Simulation summary

| crystal | symmetry | system | theory | theoretical VBM–CBM gap [eV] | observed |
|---|---|---|---|---|---|
| orthorhombic IrNiGeSi | Pmc21 | (010) face, film thickness 5.9 Å | r2SCAN meta-GGA | 0.00 | - |
| rhombohedral SnBiSbTe4 | R3m | two-dimensional (2D) nanosheet, number of layers: 1 | DFT-LDA | 0.63 | - |
| monoclinic CrFeB8 | P2/m | - | r2SCAN meta-GGA | 0.00 | - |
| orthorhombic Ta2O5 (ditantalum pentoxide) | Cmmm | (010) face, film thickness 19.5 Å | DFT (PBEsol) | 0.93 | bulk Ta2O5 (phase not stated): band gap 3.9 eV |